Computed values

## α-cristobalite SiO₂(101) with 4.9 Q³ silanols/nm², surface O atom (bonded to H and Si, and to Mn of the adsorbate; level with the adsorbate-free surface's top heavy atom) beside the adsorbed product of the step O-Mn(EtCp)* + HCOOH → O-Mn(O2CH)* + EtCpH (earlier: Mn(EtCp)2 binds at O-H and loses EtCp as EtCpH), coverage = 0.61/nm2
r2SCAN ΔSCF on r2SCAN+rVV10 geometries results
remark: its lab check passed, but had no case like this; the product may have lower forms
BE(O 1s) relative to E_vac of the surface prior to adsorption (single-line experimental calibration): 539.18 eV
ΔBE(O 1s) vs. the substrate peak: 1.21 eV
O 1s initial-state shift vs. the substrate line: 0.84 eV
O 1s XPS shift due to final-state effects, measured from the substrate's own peak: 0.37 eV